Calculated properties

[r2SCAN+rVV10] α-cristobalite SiO2(101) with a single-silanol density of 4.9 nm⁻², loss peak (mostly the O-H stretch of hydrogen-bonded OH bonded to Si; the lower in wavenumber of 2 such) in the infrared difference spectrum (after less before, reacting groups only, field normal to the surface, 20 cm-1 line width) of the step B-O-H* + HfCl4 → B-O-HfCl3* + HCl (earlier: BCl3 binds at O-H and loses Cl as HCl, then H2O replaces the grafted group's Cl with OH, releasing HCl (twice)), cell covering 1.6 square nanometres (remark: not checked against measurements; the product may have lower forms): IR band strength lost per cell, taken as that of one line with the same peak amplitude = 81 km/mol